Computed values

| Formula | Symmetry | System | Method | Remark | Result |
|---|---|---|---|---|---|
| InGaZnO4 | P2/m | vacancy of In, with its cations ordered, in its lowest form at each charge | HSE06 | the supercell may bias an open shell's anisotropy; a charge isn't stable at this strain; not checked against measurements | formation energy at -2% (001) biaxial strain relative to the unstrained crystal, charge state -2, Fermi level at the valence band maximum -20 meV |
| anatase TiO2 | - | Fe_Ti, lowest-energy structure taken separately for each charge | HSE06 | the supercell may bias an open shell's anisotropy; it may have changed its form; not checked against measurements | formation enthalpy change of the defect in charge state 0 with -2% equibiaxial strain in the (001) plane -28 meV |
| HfZrO4 | Pc | F on O's site, an ordered alloy, in its lowest form at each charge | HSE06 | the supercell may bias an open shell's anisotropy; a charge isn't stable at this strain; not checked against measurements | formation enthalpy change of the defect in charge state 0 with -2% equibiaxial strain in the (001) plane 38 meV |
| hexagonal La2O3 | P-3m1, No. 164 | Fe_La, lowest-energy structure taken separately for each charge | HSE06 | the supercell may bias an open shell's anisotropy; a charge isn't stable at this strain; not checked against measurements | formation energy at -2% (001) biaxial strain relative to the unstrained crystal, charge state +1, Fermi level at the valence band maximum -284 meV |
| β-Si3N4 | - | Ag_Si, lowest-energy structure taken separately for each charge | HSE06 | it may have changed its form; not checked against measurements | formation energy at -2% (001) biaxial strain relative to the unstrained crystal, charge state -3, Fermi level at the valence band maximum 612 meV |
| hexagonal GeO2 | - | v_Ge-F_O pair, lowest-energy structure taken separately for each charge | HSE06 | the supercell may bias an open shell's anisotropy; it may have changed its form; not checked against measurements | formation enthalpy change of the defect in charge state 0 with -2% equibiaxial strain in the (001) plane -182 meV |
| ZnO | - | Ru_Zn, lowest-energy structure taken separately for each charge | HSE06 | it may have changed its form; not checked against measurements | formation enthalpy change of the defect in charge state 0 with -2% equibiaxial strain in the (001) plane 73 meV |
| GaN | - | Au_Ga, lowest-energy structure taken separately for each charge | HSE06 | it may have changed its form; not checked against measurements | formation enthalpy change of the defect in charge state 0 with -2% equibiaxial strain in the (001) plane 97 meV |
| baddeleyite-type HfO2 | - | N_O-Mg_Hf pair, lowest-energy structure taken separately for each charge | HSE06 | a charge isn't stable at this strain; not checked against measurements | formation energy at -2% (001) biaxial strain relative to the unstrained crystal, charge state +1, Fermi level at the valence band maximum 190 meV |
| rhombohedral LaAlO3 | - | N_O, lowest-energy structure taken separately for each charge | HSE06 | rough, as the host's stress is far from linear; the supercell may bias an open shell's anisotropy; it may have changed its form; not checked against measurements | formation enthalpy change of the defect in charge state 0 with -2% equibiaxial strain in the (001) plane 77 meV |
| beta-Ga2O3 | C2/m, No. 12 | Ca_Ga, lowest-energy structure taken separately for each charge | HSE06 | the supercell may bias an open shell's anisotropy; it may have changed its form; not checked against measurements | formation energy at -2% (001) biaxial strain relative to the unstrained crystal, charge state +1, Fermi level at the valence band maximum 522 meV |
| AlN | - | Au_Al, lowest-energy structure taken separately for each charge | HSE06 | it may have changed its form; not checked against measurements | formation enthalpy change of the defect in charge state 0 with -2% equibiaxial strain in the (001) plane 234 meV |
| 4H-SiC | P63mc | B on C's site next to O on C's site, in its lowest form at each charge | HSE06 | a charge isn't stable at this strain; not checked against measurements | formation enthalpy change of the defect in charge state 0 with -2% equibiaxial strain in the (001) plane 413 meV |